Simulation summary

| compound | space group | functional | result | experiment |
|---|---|---|---|---|
| cubic Ag2O | - | r2SCAN meta-GGA | D_calc 7.15 g/cc; formation energy with respect to competing phases -10 meV atom⁻¹; crystal binding energy relative to isolated atoms 3.01 eV atom⁻¹ | density = 7.2 g/cm³ (cubic, 298 K), cohesive energy = 849.32 kJ/mol, or 2.9342 eV per atom (298 K) |
| CeFe4Si4Th3 | P4mm | r2SCAN meta-GGA | calculated E_gap 0.00 eV | - |